monoclinic lithium bismuth niobium oxide (Li₂BiNbO₆) in C2/m by DFT (PBEsol) -> conduction-band effective mass 0.67 m0
hexagonal barium strontium chloride (BaSr₂Cl₆) in P-6 by rSCAN -> conduction-band effective mass 0.58 m0
monoclinic scandium indium aluminum nitride (ScIn₂AlN₄) in P2/m by DFT (PBEsol) -> conduction-band effective mass 0.16 m0
cubic potassium bismuth niobium oxide (K₂BiNbO₆) in Fm-3m by revTPSS -> conduction-band effective mass 0.24 m0
YSc2InN4 in I-4m2 by RPBE -> conduction-band effective mass 0.30 m0
tetragonal rhodium tantalum oxide (RhTaO₄) in I4₁md by DFT (PBEsol) (remark: doubtful) -> conduction-band effective mass 2.97 m0
cubic SnSi₃C₄ in P-43m by DFT (PBEsol) -> conduction-band effective mass 0.60 m0
2H epsilon-gallium(II) selenide by PBE+D3 -> conduction-band effective mass 0.10 m0 [expt.: GaSe (phase not stated): electron mass = 0.5 m_e (in the basal plane, indirect-gap conduction band minimum)]
cubic RbSn₄P₃O₁₂ in F-43c by r2SCAN meta-GGA -> conduction-band effective mass 1.19 m0
monoclinic indium gallium selenide (InGa₃Se₄) in Cm, two-dimensional structure, 1 layer thick by PBE+D3 -> conduction-band effective mass 0.16 m0
Ga2GeSiO7 in Cm by rSCAN -> conduction-band effective mass 0.35 m0
monoclinic InGa₂Al₂Sb₂As₃ in Cm by DFT-LDA -> conduction-band effective mass 0.04 m0
monoclinic Cd₅STe₄ in Cm by PW91 -> conduction-band effective mass 0.07 m0
monoclinic SnGe₅N₈ in Pm by DFT-LDA -> conduction-band effective mass 0.23 m0
rhombohedral Ge₄Te₃Se in R3m by SCAN -> conduction-band effective mass 0.15 m0
SnGePI in Pmn21 by GLLB-SC (remark: doubtful) -> conduction-band effective mass 0.29 m0
monoclinic WMo₃Te₂S₆ in Pm by r2SCAN meta-GGA (remark: doubtful) -> conduction-band effective mass 0.65 m0
Pb₄S₃O, two-dimensional structure by DFT (PBEsol) -> conduction-band effective mass 1.27 m0
monoclinic Mo₂S₃Se in P2/m by PBE+D3(BJ) (remark: doubtful) -> conduction-band effective mass 0.70 m0
orthorhombic tin zinc oxide (Sn₃ZnO₄) in Amm2, two-dimensional structure, number of layers: 2 by PBE+D3 -> conduction-band effective mass 0.48 m0
trigonal magnesium zinc oxide (MgZn₅O₆) in P31m by DFT (PBE) -> conduction-band effective mass 0.19 m0
tetragonal rubidium palladium platinum chloride (Rb₄PdPtCl₈) in I4/mmm by DFT (PBEsol) (remark: doubtful) -> conduction-band effective mass 1.40 m0
monoclinic H₄MgCdO₄ in C2/m, two-dimensional structure, 1 layer thick by r2SCAN+D4 -> conduction-band effective mass 0.55 m0
cubic silver copper iodide (Ag₃CuI₄) in P-43m by DFT (PBEsol) -> conduction-band effective mass 0.15 m0
rhombohedral lithium tantalum niobium oxide (Li₂TaNbO₆) in R-3 by DFT (PBE) -> conduction-band effective mass 0.62 m0
triclinic strontium calcium magnesium oxide (SrCaMg₂O₈) in P-1 by DFT (PBEsol) -> conduction-band effective mass 1.72 m0
monoclinic Na₄SiGeO₆ in Cm by DFT (PBEsol) -> conduction-band effective mass 0.45 m0
tetragonal Rb₄SrMgZn₂F₁₂ in I4/mmm by DFT (PBEsol) -> conduction-band effective mass 0.54 m0
hexagonal YInH₆O₆ in P-6 by AM05 -> conduction-band effective mass 0.38 m0
orthorhombic cesium yttrium mercury sulfide (CsYHgS₃) in Cmcm by r2SCAN meta-GGA -> conduction-band effective mass 0.37 m0
monoclinic yttrium gallium aluminum nitride (Y₂Ga₃Al₃N₈) in Pm by DFT (PBE) -> conduction-band effective mass 0.26 m0
monoclinic Ge₃SnSi₂N₈ in Pm by r2SCAN meta-GGA -> conduction-band effective mass 0.31 m0